transition state for gas-phase ligand exchange between MoH(O)2Cl and SiH4 to give MoH2(O)2 and SiH3Cl, reaction path with 2S+1 = 1
functional: ωB97X-D3(BJ)
forming Si–Cl bond length: 2.35 angstrom
Si–Cl Mayer bond order (forming bond): 0.62